Calculated properties

Task: estimate the DFT-LDA result for Y3PdZn3Si2(10-10) surface (space group P-62m, #189) (17.6 Å thick film).
Answer: density of states within about 0.2 eV of the Fermi energy 0.482 states/eV per atom

Task: estimate the BEEF-vdW result for BaZn3Ga(100) surface (space group I4mm, #107) (6.7 Å thick film) (remark: doubtful).
Answer: density of states within about 0.2 eV of the Fermi energy 0.677 states/eV per atom

Q: What does GGA-PBEsol give for MoPt (space group P4/mmm, #123)?
A: The density of states within about 0.2 eV of the Fermi energy is 0.869 states/eV per atom and the average vF is 4.515 10⁵ m/s.

Q: What does r2SCAN+SOC give for La3In2Ga (space group P-3m1)?
A: The density of states within about 0.2 eV of the Fermi energy is 0.462 states/eV per atom.

Q: What does GGA-PBEsol give for YRh2Zn2(100) surface (space group P4/mbm, #127) (18.0 Å thick film)?
A: The density of states within about 0.2 eV of the Fermi energy is 0.395 states/eV per atom.

Task: estimate the r2SCAN+rVV10 result for ordered W0.5Mo0.5C(100) surface (space group Imm2, #44) (4.3 Å thick film).
Answer: density of states within about 0.2 eV of the Fermi energy 0.671 states/eV per atom

Task: estimate the DFT-LDA result for CaLa2Te3(10-10) surface (space group P-3m1, #164) (15.5 Å thick film).
Answer: density of states within about 0.2 eV of the Fermi energy 0.606 states/eV per atom

Task: estimate the SOGGA result for W4Ni3(010) surface (space group Cm, #8) (5.3 Å thick film) (remark: doubtful: the cells may differ in a second way, such as a distortion that only some of them made, so their differences needn't come from the stated change).
Answer: density of states within about 0.2 eV of the Fermi energy 1.016 states/eV per atom

Q: What does rev-vdW-DF2 give for the (11-20) surface of Au3Sb2 (space group R-3m) (7.9 Å film)?
A: The density of states within about 0.2 eV of the Fermi energy is 0.541 states/eV per atom.

Q: What does GGA-PBEsol give for the (100) surface of ZrPS (space group P4/nmm) (5.3 Å film)?
A: The density of states within about 0.2 eV of the Fermi energy is 0.335 states/eV per atom.

Q: What does r²SCAN give for Ba2ScO4(001) surface (space group I4/mmm, #139) (6.6 Å thick film)?
A: The density of states within about 0.2 eV of the Fermi energy is 1.297 states/eV per atom.

Task: estimate the r²SCAN result for the (101) surface of Ca5Zn4Ga (space group P4/mmm) (7.1 Å film).
Answer: density of states within about 0.2 eV of the Fermi energy 0.735 states/eV per atom

Task: estimate the GGA-PBEsol result for Y2Au(001) surface (space group Pnma, #62) (13.3 Å thick film).
Answer: density of states within about 0.2 eV of the Fermi energy 1.096 states/eV per atom

Q: What does vdW-DF-cx give for Hf3Fe2In (space group P4/mmm)?
A: The density of states within about 0.2 eV of the Fermi energy is 0.703 states/eV per atom.

Task: estimate the r²SCAN result for the (0001) surface of Mg2Sc2Ag3 (space group R-3m) (7.1 Å film).
Answer: density of states within about 0.2 eV of the Fermi energy 0.694 states/eV per atom

Task: estimate the GGA-PBEsol result for Cu2Al(11-20) surface (space group P-3m1, #164) (8.2 Å thick film) (remark: doubtful).
Answer: density of states within about 0.2 eV of the Fermi energy 0.394 states/eV per atom

Q: What does HSE12 give for CaRuP(101) surface (space group P4/nmm, #129) (10.4 Å thick film)?
A: The density of states within about 0.2 eV of the Fermi energy is 0.498 states/eV per atom.

Task: estimate the HSE result for the (100) surface of ScAlGe (space group P4/nmm) (15.4 Å film).
Answer: density of states within about 0.2 eV of the Fermi energy 0.415 states/eV per atom

Q: What does HSE give for MoAl (space group P4/nmm, #129)?
A: The density of states within about 0.2 eV of the Fermi energy is 0.356 states/eV per atom and the average vF is 5.931 10⁵ m/s.

Q: What does GGA-PBEsol give for Zr6NbRh5(001) surface (space group Immm, #71) (20.6 Å thick film)?
A: The density of states within about 0.2 eV of the Fermi energy is 0.734 states/eV per atom.

Task: estimate the r²SCAN result for MgZr2As2 (space group P4/mbm, #127).
Answer: density of states within about 0.2 eV of the Fermi energy 0.370 states/eV per atom

Task: estimate the rev-vdW-DF2 result for the (11-20) surface of La2RhAs2 (space group P63/mmc) (4.2 Å film).
Answer: density of states within about 0.2 eV of the Fermi energy 0.750 states/eV per atom

Task: estimate the MS0 result for PdAu2Zn2(10-11) surface (space group R-3m, #166) (10.8 Å thick film).
Answer: density of states within about 0.2 eV of the Fermi energy 0.187 states/eV per atom

Task: estimate the r2SCAN+SOC result for Y6Sb5Se(010) surface (space group C2/m, #12) (12.8 Å thick film).
Answer: density of states within about 0.2 eV of the Fermi energy 0.295 states/eV per atom

Task: estimate the GGA-PBEsol result for La3Zn2Ga(100) surface (space group Cmmm, #65) (7.8 Å thick film) (remark: doubtful).
Answer: density of states within about 0.2 eV of the Fermi energy 0.788 states/eV per atom

Q: What does HSE give for ordered Sn0.25Ge0.75(11-20) surface (space group R-3, #148) (15.5 Å thick film)?
A: The density of states within about 0.2 eV of the Fermi energy is 0.254 states/eV per atom.

Q: What does HSE12 give for RhPt2Ga2(10-10) surface (space group P-3m1, #164) (10.7 Å thick film)?
A: The density of states within about 0.2 eV of the Fermi energy is 0.178 states/eV per atom.

Q: What does r²SCAN give for a (110)-oriented film of BaZn (with a thickness of about 11 Å)?
A: The density of states within about 0.2 eV of the Fermi energy is 0.933 states/eV per atom.

Task: estimate the r²SCAN result for RhNi4Cu4(001) surface (space group I4/mmm, #139) (7.0 Å thick film).
Answer: density of states within about 0.2 eV of the Fermi energy 1.007 states/eV per atom and largest single-site spin moment (m_max) 0.755 Bohr magnetons

Q: What does GGA-PBEsol give for a (010)-oriented film of Au4AgSn (roughly 13 angstroms thick, using the ordered phase's crystallographic axes) (remark: doubtful)?
A: The density of states within about 0.2 eV of the Fermi energy is 0.246 states/eV per atom.

Q: What does MS1 give for MgRuIrGe (space group F-43m, #216)?
A: The density of states within about 0.2 eV of the Fermi energy is 0.342 states/eV per atom and the average vF is 7.284 10⁵ m/s.

Task: estimate the r²SCAN result for the (101) surface of Ta2VMo3 (space group P4/mmm) (9.0 Å film).
Answer: density of states within about 0.2 eV of the Fermi energy 0.829 states/eV per atom